DFT results

We ran r²SCAN+rVV10 on Hg3(SO4)2(OH)2·H2O (space group C2/c) and found that its hole effective mass at 4° from the a axis is 2.9 m₀, its effective hole mass parallel to b is 6.1 m₀ and its effective mass of holes at 4° to the ab-plane normal is 6.8 m₀.
We ran DFT (r2SCAN) on Eu2Rh3Ga9 (space group Cmcm) and found that its zz component of the Eu electric-field-gradient tensor in its principal axis system is -1.79 ×10²¹ V/m², its asymmetry parameter η of the Eu EFG tensor is 0.39, its size of the Eu NMR quadrupolar coupling C_Q is 39.1 MHz and its highest NQR transition frequency for Eu is 11.4 MHz.
We ran r²SCAN+rVV10 on MnTaTe4 (space group P-3m1) and found that its size of the Ta NMR quadrupolar coupling C_Q is 1494 MHz and its highest NQR transition frequency for Ta is 320 MHz.
When KTl3U2Te6 (space group C2/m) is calculated with r²SCAN+rVV10, the 5f-projected electron count per U site in the occupied bands is 2.9, the occupied U 5f band center relative to the valence band maximum is -0.64 eV, the 5s-projected electron count per Te site in the occupied bands is 1.7, the occupied Te 5s band center relative to the valence band maximum is -10.42 eV, the 5p-projected electron count per Te site in the occupied bands is 4.4 and the occupied Te 5p band center relative to the valence band maximum is -1.91 eV.